First-principles data

GaN, Cr incorporated on the Ga sublattice ($\mathrm{Cr_{Ga}}$), charge +1, spin 1, about C3v symmetry, nucleus: Ga with 4 N at 1.93 to 2.00 Å, 3.18 Å from the atom with the most spin, mean of 3 alike
functional: PBEsol on HSE06 geometries
remark: the isotropic part lacks core polarization
isotropic hyperfine parameter a(⁶⁹Ga): 36.5 MHz
⁶⁹Ga anisotropic hyperfine parameter b (A∥ = a + 2b): 2.10 MHz